Calculated properties

r2SCAN meta-GGA predicts that MoNbSrKO$_{6}$ (Fddd) has a density of 5.39 g/cm3, an energy above the convex hull of competing phases of 10 meV per atom, an atomization energy per atom of 5.90 eV/atom and a total density of states (TDOS) at E$_{F}$ of 0.08 per eV per atom.
r2SCAN meta-GGA predicts that CuYLa$_{2}$O$_{5}$ (Pmmm) has a density of 5.86 g/cm3, an energy above the convex hull of competing phases of 217 meV per atom and an atomization energy per atom of 6.35 eV/atom.
r2SCAN meta-GGA predicts that Ni$_{2}$CaSrO$_{4}$ (I4/mmm) has a density of 5.27 g/cm3, an energy above the convex hull of competing phases of 115 meV per atom, an atomization energy per atom of 5.10 eV/atom and a total density of states (TDOS) at E$_{F}$ of 0.24 per eV per atom.
r2SCAN meta-GGA gives Al$_{4}$PtGe$_{5}$ (P$\bar{3}$m1) a density of 5.36 g/cm3, an energy above the convex hull of competing phases of 42 meV per atom, an atomization energy per atom of 4.21 eV/atom and a total density of states (TDOS) at E$_{F}$ of 0.20 per eV per atom.
r2SCAN meta-GGA gives MnScSi (Pnma) a density of 4.28 g/cm3, an energy above the convex hull of competing phases of -35 meV per atom, an atomization energy per atom of 4.65 eV/atom and a total density of states (TDOS) at E$_{F}$ of 0.61 per eV per atom. When MnScSi (Fe2P type, P-62m) is measured, the density is 4.44 g/cm³ (X-ray density, X-ray diffraction).
r2SCAN meta-GGA gives Sn$_{2}$InCo (Immm) a density of 7.90 g/cm3, an energy above the convex hull of competing phases of 108 meV per atom, an atomization energy per atom of 3.31 eV/atom and a total density of states (TDOS) at E$_{F}$ of 0.53 per eV per atom.
r2SCAN+rVV10 predicts that MnRh3Sb4 (P2/m) has a density of 9.11 g/cm3, an atomization energy per atom of 4.45 eV/atom and a total density of states (TDOS) at E$_{F}$ of 0.483 per eV per atom.
r2SCAN+rVV10 gives AgYTe$_{2}$ (R$\bar{3}$m) (nonmagnetic calculation) a density of 6.52 g/cm3 and an atomization energy per atom of 4.15 eV/atom. In the lab, AgYTe2 (trigonal, CuScS2 type, P3m1) shows a density of 6.6 g/cm³ (X-ray).
r2SCAN+rVV10 gives Nb$_{2}$CrSe$_{4}$ (C2/m) a density of 6.70 g/cm3, an energy above the convex hull of competing phases of 20 meV per atom, an atomization energy per atom of 4.98 eV/atom and a total density of states (TDOS) at E$_{F}$ of 0.32 per eV per atom.
r2SCAN+rVV10 predicts that CsH (cesium hydride) (Pm$\bar{3}$m) has a density of 4.17 g/cm3, an energy above the convex hull of competing phases of -80 meV per atom and an atomization energy per atom of 1.86 eV/atom. Measurements on CsH (Fm-3m) find a cohesive energy of 82 kcal/mol, or 1.78 eV per atom (atomization energy per formula unit). Measurements on CsH (cubic, Fm-3m) find a density of 3.41 g/cm³.
r2SCAN+rVV10 predicts that ZrTe$_{2}$ (zirconium ditelluride) (P6$_{3}$/mmc) has a density of 6.08 g/cm3, an energy above the convex hull of competing phases of 119 meV per atom, an atomization energy per atom of 4.60 eV/atom and a total density of states (TDOS) at E$_{F}$ of 0.20 per eV per atom. As measured, ZrTe2 (P-3m1) has a density of 6.38 g/cm³ and a cohesive energy of 4.58 eV per atom (heats of formation).
r2SCAN meta-GGA predicts that Ca3Ti2VN6 (P-3m1) has a density of 4.30 g/cm3, an energy above the convex hull of competing phases of 111 meV per atom, an atomization energy per atom of 5.55 eV/atom and a total density of states (TDOS) at E$_{F}$ of 0.07 per eV per atom.